DFT results

## gaseous SiF(NMe2)2, name: bis(dimethylamido)fluorosilicon
ωB97X-D3(BJ) results
lowest Hirshfeld spin population of any NMe2 ligand: 0.11
max. Hirshfeld spin on one NMe2 ligand: 0.14